First-principles data

N at the (11-24)[1-100] symmetric tilt grain boundary in hcp Ru, one solute atom per 0.65 nm²; RPBE (remark: the same calculation in r2SCAN missed its lab check); impurity segregation energy at the preferred site with respect to an interstitial position in bulk Ru (negative = exothermic) -1.67 eV